Simulation summary

We ran r²SCAN on NaTm(SO4)2 (space group P21/m) and found that its root-mean-square displacement of sodium atoms along a at 298 K is 0.145 Å, its u_rms(Na) along b at 298 K is 0.100 Å, its √⟨u_c²⟩ of Na at 298 K is 0.182 Å, its root-mean-square displacement of thulium atoms along a at 298 K is 0.088 Å, its u_rms(Tm) along b at 298 K is 0.079 Å and its √⟨u_c²⟩ of Tm at 298 K is 0.091 Å.
We ran r²SCAN on Na5PaS5 (space group C2/m) and found that its root-mean-square displacement of sodium atoms along a at 298 K is 0.138 Å, its u_rms(Na) along b at 298 K is 0.143 Å, its √⟨u_c²⟩ of Na at 298 K is 0.140 Å, its root-mean-square displacement of protactinium atoms along a at 298 K is 0.086 Å, its u_rms(Pa) along b at 298 K is 0.081 Å and its √⟨u_c²⟩ of Pa at 298 K is 0.086 Å.
We ran r²SCAN+U on BaNiO2 (space group Cmcm) and found that its root-mean-square displacement of oxygen atoms along a at 298 K is 0.086 Å, its u_rms(O) along b at 298 K is 0.092 Å and its √⟨u_c²⟩ of O at 298 K is 0.106 Å.
We ran r²SCAN on SrTm2O4 (space group Pnma) and found that its root-mean-square displacement of strontium atoms along a at 298 K is 0.076 Å, its u_rms(Sr) along b at 298 K is 0.073 Å, its √⟨u_c²⟩ of Sr at 298 K is 0.078 Å, its root-mean-square displacement of thulium atoms along a at 298 K is 0.065 Å, its u_rms(Tm) along b at 298 K is 0.057 Å and its √⟨u_c²⟩ of Tm at 298 K is 0.062 Å.